First-principles data

AgCu2Sn (Fm-3m)
functional: PET-MAD-S 1.6 (machine-learned potential)
formation energy from the elements: 0.09 eV atom⁻¹

AgMnTi2F11 (C2/m, monoclinic)
functional: PBE+U
net magnetic moment μ: 0.33 μB/atom

Nb7Co6 mu phase
functional: DFT-LDA
theoretical energy band gap: 0.00 eV

Sc2AlN3 (P-3m1, trigonal), P3m1 order with 33% unlike pairs
functional: GGA-PBEsol
formation energy from the elements: -1.77 eV atom⁻¹